Q: What does r2SCAN+rVV10 with HSE06 band edges give for P-62m TaN(10-11) on P-43m Cu3TaS4(110) (remark: this method failed a lab check: a barrier's change between two metals on one substrate)?
A: The electron barrier is 1.29 eV and the hole barrier is 1.55 eV.

Task: estimate the HSE06 with r2SCAN's spin-orbit shift result for Bi2Te2Se on phosphorene.
Answer: calculated lower sheet's gap 1.55 eV

Q: What does r2SCAN+rVV10 give for Ni(111) on Al2SiO5(101) (andalusite structure)?
A: The spacing is 1.60 Å.

Q: What does r2SCAN+rVV10 give for cubic ZrIr$_{3}$(100) on a tetragonal Sr$_{3}$Ti$_{2}$O$_{7}$(001) substrate (remark: this method failed a lab check: work of separation)?
A: The work of separation is 2.44 J/m².

Q: What does r2SCAN+rVV10 give for bcc Li(110) on a tetragonal Mo$_{5}$Si$_{3}$(101) substrate, coincidence cell 3?
A: The work of separation is 2.19 J/m², the shortest distance across is 2.45 Å and the contact potential is -1.30 eV.

Q: What does r2SCAN+rVV10 give for ε-zinc(II) hydroxide?
A: The shear modulus is 16 GPa and the Young's modulus is 45 GPa.

Task: estimate the r2SCAN+rVV10 result for orthorhombic As$_{2}$O$_{5}$(101) on a tetragonal BaAl$_{2}$Te$_{4}$(100) substrate.
Answer: work of separation 0.618 J/m², shortest distance across 1.75 Å and interface dipole 1.54 eV

Task: estimate the DD-r2SCANH with spin-orbit coupling result for Ga$_{2}$O$_{6}$Sr$_{3}$ (I4/mmm, No. 139).
Answer: calculated band gap 4.03 eV

Task: estimate the r2SCAN+rVV10 result for cubic CdTe(110) on a monoclinic SrNb$_{2}$O$_{6}$(010) substrate.
Answer: work of separation 0.392 J/m², shortest distance across 2.37 Å and interface dipole 0.551 eV

Task: estimate the r2SCAN+rVV10 result for hexagonal ZnO(10$\bar{1}$0) on a cubic ScN(100) substrate.
Answer: work of separation 1.42 J/m², shortest distance across 2.09 Å and interface dipole 1.29 eV

Task: estimate the r2SCAN result for an IrZn gate electrode on a-HfO$_{2}$ (remark: a learned potential made the glass).
Answer: work function of the parted electrode 4.17 eV and unrelaxed work of separation 1.43 J/m²

Task: estimate the HSE06 with spin-orbit coupling where it matters, at 300 K result for calcite-type gallium orthoborate.
Answer: density-of-states mass of the electrons in HSE06 0.67 mₑ

Q: What does r2SCAN+rVV10 give for TiO$_{2}$(100) (P4$_{2}$/mnm) on an orthorhombic SrSi$_{6}$N$_{8}$(100) substrate?
A: The work of separation is 3.30 J/m², the shortest distance across is 1.65 Å and the interface dipole is -0.791 eV.

Q: What does r2SCAN+rVV10 give for fluorite CaF$_{2}$(110) on a perovskite GdGaO$_{3}$(001) substrate?
A: The work of separation is 1.29 J/m², the shortest distance across is 2.23 Å and the interface dipole is -1.55 eV.

Q: What does r2SCAN+rVV10 with HSE06 band edges give for tetragonal BiOI(001) on zircon-type ZrSiO$_{4}$(110)?
A: The valence offset (film less substrate) is 2.40 eV and the conduction offset (film less substrate) is -2.08 eV.

Task: estimate the r2SCAN+rVV10 with HSE06 band edges result for tetragonal ZrO$_{2}$(101) on wurtz-stannite Cu$_{2}$MgSiS$_{4}$(010), coincidence cell 2.
Answer: valence offset (film less substrate) -2.80 eV and conduction offset (film less substrate) -0.217 eV